AgCuIn4 (No. 97)
functional: WC
formation energy: 0.0 eV/atom